First-principles data

r2SCAN+U+rVV10 predicts that CoCs$_2$Cl$_6$ [I4/mmm] (remark: the magnetic order is undecided) has a net magnetization of 0.00 Bohr magnetons per atom.
r2SCAN predicts that SnSrRb$_2$Te$_4$ [I$\bar{4}$2m] has an electronic dielectric permittivity ε$_{el}$ (r2SCAN meta-GGA) of 5.81.
r2SCAN gives FeLiS$_2$ [R3] a volumetric mass density of 2.18 g/cc and a crystal binding energy relative to isolated atoms of 3.89 eV per atom.
r2SCAN predicts that Ni$_3$Nb$_3$SiB$_2$ [P$\bar{6}$2m] has a calculated bandgap of 0.00 eV.
r2SCAN gives K5YO4 [I-42m] a formation energy of -1.68 eV per atom.
HSEsol gives TlSrI3 [R3c] a mean atomic volume of 46.2 A^3/atom.
r2SCAN with spin-orbit coupling in second variation predicts that InMnCl$_3$ [R$\bar{3}$] has a r2SCAN orbital moment on the atom with the largest magnetic moment of 0.001 Bohr magnetons.
r2SCAN predicts that NdFeGe3 [I4mm] has a volumetric mass density of 7.45 g/cc, an energy relative to competing phases of 58 meV atom⁻¹ and a N(E$_F$) of 0.32 per eV per atom.
r2SCAN+rVV10 gives IrAlS$_3$ [Pna2$_1$] a formation energy of -0.83 eV per atom.
HSE06 with spin-orbit coupling predicts that Bi$_2$Ge$_2$TeSe$_2$S$_2$ [P$\bar{3}$m1] has a HSE06 direct–fundamental gap difference including SOC of 0.00 eV and a HSE06 band gap reduction due to spin-orbit coupling of 0.62 eV.
r2SCAN predicts that Ir$_3$RhCo$_2$Fe$_2$ [R3m] has a formation energy of -0.03 eV per atom.
When MnS (Fm-3m) is measured, the density is 4.053 g/cm³ (α, 299 K, synthetic, X-ray lattice constant) and the cohesive energy is 773.7 kJ/mol (enthalpy of atomisation at 298 K). r2SCAN predicts that α-MnS [Fm$\bar{3}$m] has a volumetric mass density of 4.18 g/cc and a crystal binding energy relative to isolated atoms of 4.17 eV per atom.
r2SCAN predicts that BiSnMn$_2$Ca [P3m1] has a net magnetization of 0.08 Bohr magnetons per atom.
PBEsol predicts that lithium nitrate [R-3c, #167] has a proportion of the positive thermal expansion contribution cancelled by negative-Grüneisen phonons at room temperature in PBEsol of 0.0 %.
r2SCAN gives Mn$_2$CaP$_2$ [P$\bar{3}$m1] a mean atomic volume of 19.4 A^3/atom.
r2SCAN gives FeTi$_4$B$_7$ [Pmm2] a formation energy of -0.86 eV per atom.